Calculated properties

1. In5As3SO2 (Pmm2), +0.8% uniaxial strain along [100]: DFT (PBEsol) lowest optical phonon at the zone centre (negative if imaginary) -26.53 cm⁻¹
2. Cr2Pd (No. 129), at 2 GPa: CHGNet 0.3.0 (machine-learned potential) lowest optical phonon at the zone centre (negative if imaginary) 47.03 cm⁻¹
3. HfGeSe4 (No. 88): DFT (PBEsol) lowest optical phonon at the zone centre (negative if imaginary) 50.90 cm⁻¹
4. Ag2CdZrSe2Te2 (No. 42): DFT (PBEsol) lowest optical phonon at the zone centre (negative if imaginary) 20.34 cm⁻¹
5. K3RbBeP2 (No. 160): r²SCAN+D3(BJ) lowest optical phonon at the zone centre (negative if imaginary) 53.60 cm⁻¹, mean electronic relative permittivity 4.008, long-wavelength refractive index (mean over directions) 2.002
6. SnGeSi2O8 (No. 12): DFT (PBEsol) lowest optical phonon at the zone centre (negative if imaginary) 149.2 cm⁻¹, mean electronic relative permittivity 4.034, mean lattice thermal conductivity at 300 K 23.18 W/(m K), mean lattice thermal conductivity at 300 K with a single isotope of each element 24.02 W/(m K), long-wavelength refractive index (mean over directions) 2.009
7. Rh2ZnAl (No. 123): HSE12s lowest optical phonon at the zone centre (negative if imaginary) 142.2 cm⁻¹
8. CsF2 (No. 139): HSE06 hybrid DFT lowest optical phonon at the zone centre (negative if imaginary) 105.4 cm⁻¹
9. SrPt2ZnMg (No. 119): DFT (PBEsol) lowest optical phonon at the zone centre (negative if imaginary) 81.43 cm⁻¹, resistivity from phonons at 300 K (in the basal plane) 14.15 μΩ cm, resistivity from phonons at 300 K (along c) 7.562 μΩ cm, electron-phonon coupling constant λ 0.226, electrons' mean free path at 300 K 14.98 nm
10. AgZnVSO3 (No. 1): MACE-MPA-0 (machine-learned potential) lowest optical phonon at the zone centre (negative if imaginary) 41.24 cm⁻¹
11. Co2Si (No. 225): DFT-LDA lowest optical phonon at the zone centre (negative if imaginary) 246.5 cm⁻¹
12. Cs2CaTe2 (No. 72): DFT (PBEsol) lowest optical phonon at the zone centre (negative if imaginary) 32.56 cm⁻¹, mean electronic relative permittivity 4.051, long-wavelength refractive index (mean over directions) 2.013
13. Li2CdI4 (P-42m), +2.4% biaxial strain in the (001) plane: DFT (PBEsol) lowest optical phonon at the zone centre (negative if imaginary) 35.49 cm⁻¹, mean electronic relative permittivity 3.824, long-wavelength refractive index (mean over directions) 1.955, birefringence (extraordinary less ordinary index) -0.009
14. SnCSi (No. 44): DFT (PBEsol) lowest optical phonon at the zone centre (negative if imaginary) 85.10 cm⁻¹
15. Cd5HgS4Te2 (P1): PET-MAD-S 1.6 (machine-learned potential) lowest optical phonon at the zone centre (negative if imaginary) 28.18 cm⁻¹
16. AuCuS (No. 63), in the unit cell of AgCuS: r2SCAN meta-GGA lowest optical phonon at the zone centre (negative if imaginary) 20.92 cm⁻¹
17. Sc2InSe (R-3m): DFT (PBEsol) lowest optical phonon at the zone centre (negative if imaginary) 100.9 cm⁻¹
18. TiRh2Li (No. 123): HSEsol lowest optical phonon at the zone centre (negative if imaginary) 136.6 cm⁻¹
19. HfTi2N (No. 65): HSE06 hybrid DFT lowest optical phonon at the zone centre (negative if imaginary) 147.8 cm⁻¹
20. Ti3W5 (Cmmm): PET-OMat-S (machine-learned potential) lowest optical phonon at the zone centre (negative if imaginary) 102.2 cm⁻¹
21. Nb3Rh (No. 223), (001)-plane biaxial strain: +0.75%: r2SCAN meta-GGA lowest optical phonon at the zone centre (negative if imaginary) 106.0 cm⁻¹
22. Zr2PdNiZn2In2 (P-4m2): HSE06 hybrid DFT lowest optical phonon at the zone centre (negative if imaginary) 53.40 cm⁻¹
23. ordered Ge0.75Si0.25O2 (No. 47): DFT (PBEsol) lowest optical phonon at the zone centre (negative if imaginary) 140.8 cm⁻¹, mean lattice thermal conductivity at 300 K 34.31 W/(m K), mean lattice thermal conductivity at 300 K with a single isotope of each element 35.88 W/(m K)
24. Ti3SSe5 (No. 156), at 2 GPa: r²SCAN+D3(BJ) lowest optical phonon at the zone centre (negative if imaginary) 32.76 cm⁻¹
25. TaMnIrAl (No. 216), [111] axis strained by +1.5%, remaining dimensions unchanged: HSE06 hybrid DFT lowest optical phonon at the zone centre (negative if imaginary) 168.7 cm⁻¹
26. Ca2Pb3Bi2O2 (No. 115): HSE12s lowest optical phonon at the zone centre (negative if imaginary) -109.2 cm⁻¹
27. Ti6O (No. 162), (11-20)-plane biaxial strain: -2%: GFN1-xTB (tight binding) lowest optical phonon at the zone centre (negative if imaginary) 161.0 cm⁻¹
28. NaBHfO4 (No. 82): HSE06 hybrid DFT lowest optical phonon at the zone centre (negative if imaginary) 129.1 cm⁻¹
29. VCo3S4 (No. 215), in the unit cell of VCo3Se4: DFT-LDA lowest optical phonon at the zone centre (negative if imaginary) 130.3 cm⁻¹
30. NaTaF6 (No. 225): HSE06 hybrid DFT lowest optical phonon at the zone centre (negative if imaginary) 18.89 cm⁻¹
31. Mn2B2Si (No. 65), (001)-plane biaxial strain: -2.4%: DFT (PBEsol) lowest optical phonon at the zone centre (negative if imaginary) 190.2 cm⁻¹
32. BaZnGa3 (I-4m2): r2SCAN meta-GGA lowest optical phonon at the zone centre (negative if imaginary) 61.39 cm⁻¹